Simulation summary

(110) surface of silicon with every outermost atom terminated by a single hydrogen atom, etch step H2O2(g) → H2O (near the surface, with no covalent bond to it) + O (on the site's own Si and its neighbour Si), with the surface's Si-Si (the named bond) parted (the first reaction of H2O2 near the Si-Si chain bond of (*Si)(*SiH)2Si(OH)), 1.25 nm² cell | transition-state theory on r2SCAN+rVV10 (remark: this method missed its lab check on barriers; a structure isn't fully relaxed; another bond may react more easily) | common logarithm of the rate in s⁻¹ per empty site for crossing the barrier from the gas at 1 Torr and 25 °C -3.4 | common logarithm of the rate in s⁻¹ per empty site for crossing the barrier from the gas at 1 Torr and 250 °C -0.9 | common logarithm of the rate in s⁻¹ per empty site for crossing the barrier from the gas at 1 Torr and 600 °C 0.7 | base-10 logarithm of the first-order rate constant in s⁻¹ for reaction of the adsorbed reactant at 25 °C 0.7 | base-10 logarithm of the first-order rate constant in s⁻¹ for reaction of the adsorbed reactant at 250 °C 5.8 | base-10 logarithm of the first-order rate constant in s⁻¹ for reaction of the adsorbed reactant at 600 °C 8.5
dehydroxylated α-quartz SiO2(0001) with siloxane bridges, etch step (*O)SiF3 + H2O(g) → *OH + SiF3(OH)(g) (H2O breaking the last Si-O back bond; once the site has reacted with 3 HF), 1.44 nm² cell | transition-state theory on r2SCAN+rVV10 (remark: this method missed its lab check on barriers) | common logarithm of the rate in s⁻¹ per empty site for crossing the barrier from the gas at 1 Torr and 25 °C -8.7 | common logarithm of the rate in s⁻¹ per empty site for crossing the barrier from the gas at 1 Torr and 250 °C -4.2 | common logarithm of the rate in s⁻¹ per empty site for crossing the barrier from the gas at 1 Torr and 600 °C -1.6 | base-10 logarithm of the first-order rate constant in s⁻¹ for reaction of the adsorbed reactant at 25 °C -7.8 | base-10 logarithm of the first-order rate constant in s⁻¹ for reaction of the adsorbed reactant at 250 °C 0.7 | base-10 logarithm of the first-order rate constant in s⁻¹ for reaction of the adsorbed reactant at 600 °C 5.2
(0001)-oriented β-Si3N4 with a mixed surface termination of F (6.0 per nm²) and NH (6.0 per nm²), ligand transfer F* + SiCl3(CH3) → Cl* + SiFCl2(CH3), which hands Cl to a top Si atom (originally bonded to 3 N and 1 F), 1.50 nm² cell | transition-state theory on ωB97M-V//r2SCAN+rVV10 (remark: r2SCAN+rVV10 missed its lab check on barriers) | log10 of the pseudo-first-order rate constant in s⁻¹ per free site, from the gas at 1 Torr and 150 °C -22.7 | log10 of the pseudo-first-order rate constant in s⁻¹ per free site, from the gas at 1 Torr and 250 °C -18.3 | log10 of the pseudo-first-order rate constant in s⁻¹ per free site, from the gas at 1 Torr and 350 °C -15.3 | log10 of the first-order rate constant in s⁻¹ for reaction of the adsorbed reactant at 150 °C -16.0 | log10 of the first-order rate constant in s⁻¹ for reaction of the adsorbed reactant at 250 °C -10.8 | log10 of the first-order rate constant in s⁻¹ for reaction of the adsorbed reactant at 350 °C -7.2
α-AlF3(01-12) with a single AlF3 ad-unit, ligand transfer F* + SnCl4 → Cl* + SnFCl3, which hands Cl to the added Al atom (originally bonded to 5 F), 1.92 nm² cell | transition-state theory on ωB97M-V//r2SCAN+rVV10 (remark: r2SCAN+rVV10 missed its lab check on barriers; a lower path may exist; the products lie above the transition state) | log10 of the pseudo-first-order rate constant in s⁻¹ per free site, from the gas at 1 Torr and 350 °C -3.3 | log10 of the first-order rate constant in s⁻¹ for reaction of the adsorbed reactant at 150 °C -8.7 | log10 of the first-order rate constant in s⁻¹ for reaction of the adsorbed reactant at 250 °C -4.4 | log10 of the first-order rate constant in s⁻¹ for reaction of the adsorbed reactant at 350 °C -1.6
HfO2(001) (monoclinic phase, bare surface), etch step PF3(g) → F (on 2 Hf) + PF2 (on 1 Hf and 1 O), with the surface's Hf-O parted (PF3 breaking its P-F bond), 1.06 nm² cell | transition-state theory on rev-vdW-DF2//r2SCAN+rVV10 (remark: not checked against measurements; the surface is metastable, as it has a lower form) | log10 of the pseudo-first-order rate constant in s⁻¹ per free site, from the gas at 1 Torr and 600 °C 4.0 | log10 of the first-order rate constant in s⁻¹ for reaction of the adsorbed reactant at 25 °C 11.1 | log10 of the first-order rate constant in s⁻¹ for reaction of the adsorbed reactant at 250 °C 11.6 | log10 of the first-order rate constant in s⁻¹ for reaction of the adsorbed reactant at 600 °C 11.8
H-terminated (111) face of diamond, reaction NH2(g) + H* → NH3(g) (abstraction by a radical) at a surface C atom, 0.88 nm² cell | transition-state theory on HSE06-D3(BJ)//r2SCAN+rVV10 with a CCSD(T) cluster correction (remark: r2SCAN+rVV10 missed its lab check on barriers) | lg(r/s⁻¹) per free surface site, gas → TS, 1 Torr, 700 °C 2.5 | lg(r/s⁻¹) per free surface site, gas → TS, 1 Torr, 900 °C 2.8 | lg(r/s⁻¹) per free surface site, gas → TS, 1 Torr, 1100 °C 3.1
H-terminated Ge(100)-(2×1) (one H per dimer atom), etch step (*Ge)2(*GeH)Ge(CH3) + HF(g) → (*Ge)2GeF(CH3) + *GeH2 (HF breaking the Ge-Ge dimer bond), 1.28 nm² cell | transition-state theory on r2SCAN+rVV10 (remark: this method missed its lab check on barriers) | common logarithm of the rate in s⁻¹ per empty site for crossing the barrier from the gas at 1 Torr and 25 °C -16.1 | common logarithm of the rate in s⁻¹ per empty site for crossing the barrier from the gas at 1 Torr and 250 °C -7.8 | common logarithm of the rate in s⁻¹ per empty site for crossing the barrier from the gas at 1 Torr and 600 °C -3.4 | base-10 logarithm of the first-order rate constant in s⁻¹ for reaction of the adsorbed reactant at 25 °C -10.3 | base-10 logarithm of the first-order rate constant in s⁻¹ for reaction of the adsorbed reactant at 250 °C -0.8
adsorbate-free θ-phase TaN(0001) ending in Ta, etch step CF4(g) → CF3 (on 3 Ta) + F (on 3 Ta) (CF4 breaking its C-F bond), 0.89 nm² cell | transition-state theory on rev-vdW-DF2//r2SCAN+rVV10 (remark: not checked against measurements; a structure isn't fully relaxed; its electronic state is in doubt; the surface is metastable, as it has a lower form) | log10 of the pseudo-first-order rate constant in s⁻¹ per free site, from the gas at 1 Torr and 25 °C -12.1 | log10 of the pseudo-first-order rate constant in s⁻¹ per free site, from the gas at 1 Torr and 250 °C -5.5 | log10 of the pseudo-first-order rate constant in s⁻¹ per free site, from the gas at 1 Torr and 600 °C -1.7 | log10 of the first-order rate constant in s⁻¹ for reaction of the adsorbed reactant at 25 °C -3.8